DFT results

With r²SCAN+rVV10, we obtain for BaMnPuSe4 (P21/m) a Ba-site Vzz of 5.20 ×10²¹ V/m², an EFG asymmetry parameter η at the Ba site of 0.10, an absolute value of eQV_zz/h at the barium nucleus of 29.7 MHz, a highest nuclear quadrupole resonance frequency of barium of 14.9 MHz, a Mn-site Vzz of 5.75 ×10²¹ V/m² and an EFG asymmetry parameter η at the Mn site of 0.22.
With r²SCAN+U+rVV10, we obtain for TlBiMnBr6 (P-31c) a Tl-site Vzz of -0.93 ×10²¹ V/m², an EFG asymmetry parameter η at the Tl site of 0.00, a Bi-site Vzz of 0.64 ×10²¹ V/m², an EFG asymmetry parameter η at the Bi site of 0.00, an absolute value of eQV_zz/h at the bismuth nucleus of 6.54 MHz and a highest nuclear quadrupole resonance frequency of bismuth of 1.09 MHz.
With r2SCAN, we obtain for La2PtO2 (I4/mmm) a La-site Vzz of 6.16 ×10²¹ V/m², an EFG asymmetry parameter η at the La site of 0.00, an absolute value of eQV_zz/h at the lanthanum nucleus of 30.7 MHz, a highest nuclear quadrupole resonance frequency of lanthanum of 6.58 MHz, an O-site Vzz of 0.78 ×10²¹ V/m² and an EFG asymmetry parameter η at the O site of 0.00.
Calculations on La3BiS6 (R-3) with r²SCAN+rVV10 yield a La-site Vzz of -8.21 ×10²¹ V/m², an EFG asymmetry parameter η at the La site of 0.40, an absolute value of eQV_zz/h at the lanthanum nucleus of 40.9 MHz and a highest nuclear quadrupole resonance frequency of lanthanum of 8.62 MHz.
With r2SCAN, we obtain for ScAg3Zn8 (P3m1) a Sc-site Vzz of -1.07 ×10²¹ V/m², an EFG asymmetry parameter η at the Sc site of 0.00, an absolute value of eQV_zz/h at the scandium nucleus of 5.70 MHz and a highest nuclear quadrupole resonance frequency of scandium of 1.22 MHz.
With r2SCAN, we obtain for VZn2Al8 (C2/m) a V-site Vzz of 2.27 ×10²¹ V/m², an EFG asymmetry parameter η at the V site of 0.26, an absolute value of eQV_zz/h at the vanadium nucleus of 2.86 MHz, a highest nuclear quadrupole resonance frequency of vanadium of 0.608 MHz, a Zn-site Vzz of -0.90 ×10²¹ V/m² and an EFG asymmetry parameter η at the Zn site of 0.58.
Calculations on Mg2IrGa3 (P63/mmc) with r2SCAN yield a Mg-site Vzz of 0.94 ×10²¹ V/m², an EFG asymmetry parameter η at the Mg site of 0.00, an absolute value of eQV_zz/h at the magnesium nucleus of 4.54 MHz, a highest nuclear quadrupole resonance frequency of magnesium of 1.36 MHz, a Ga-site Vzz of -7.77 ×10²¹ V/m² and an EFG asymmetry parameter η at the Ga site of 0.69.
Calculations on GdRhIn2 (Cmcm) with r2SCAN yield a Gd-site Vzz of 14.2 ×10²¹ V/m², an EFG asymmetry parameter η at the Gd site of 0.82, an absolute value of eQV_zz/h at the gadolinium nucleus of 436 MHz, a highest nuclear quadrupole resonance frequency of gadolinium of 241 MHz, a Rh-site Vzz of 6.42 ×10²¹ V/m² and an EFG asymmetry parameter η at the Rh site of 0.62.
With r2SCAN, we obtain for Fe2GaSi (Pm-3m) a Fe-site Vzz of 0.16 ×10²¹ V/m² and an EFG asymmetry parameter η at the Fe site of 0.00.
Calculations on SmRuGe (Pnma) with r2SCAN yield a Ru-site Vzz of 7.95 ×10²¹ V/m², an EFG asymmetry parameter η at the Ru site of 0.19, an absolute value of eQV_zz/h at the ruthenium nucleus of 88.5 MHz, a highest nuclear quadrupole resonance frequency of ruthenium of 26.4 MHz, a Ge-site Vzz of 5.53 ×10²¹ V/m² and an EFG asymmetry parameter η at the Ge site of 0.69.
Calculations on PtInTe (Pca21) with r2SCAN yield an In-site Vzz of 15.5 ×10²¹ V/m², an EFG asymmetry parameter η at the In site of 0.75, an absolute value of eQV_zz/h at the indium nucleus of 289 MHz, a highest nuclear quadrupole resonance frequency of indium of 45.9 MHz, a Te-site Vzz of -28.5 ×10²¹ V/m² and an EFG asymmetry parameter η at the Te site of 0.60.
With r2SCAN, we obtain for TlAl(BO3)2 (R-3) a B-site Vzz of 2.80 ×10²¹ V/m², an EFG asymmetry parameter η at the B site of 0.00, an absolute value of eQV_zz/h at the boron nucleus of 2.75 MHz, a highest nuclear quadrupole resonance frequency of boron of 1.38 MHz, an O-site Vzz of -8.22 ×10²¹ V/m² and an EFG asymmetry parameter η at the O site of 0.27.